DFT results

Compound; Symmetry; Case; Functional; ¹⁷O Fermi contact term [MHz]; ¹⁷O anisotropic HFCC A_aniso (A∥ = A_iso + 2A_aniso) [MHz]; e²qQ/h for ¹⁷O [MHz]; net spin within the atom's Voronoi cell [electrons]
rutile TiO2; No. 136; platinum on the titanium site (Pt_Ti), charge -1, spin 1/2, about D2h symmetry, nucleus: O with 2 Ti at 1.91 to 1.95 Å and 1 Pt at 2.02 Å, 2.02 Å from the atom with the most spin, mean of 4 alike; PBEsol on HSE06 geometries; -10.7; -1.12; -6.04; 0.008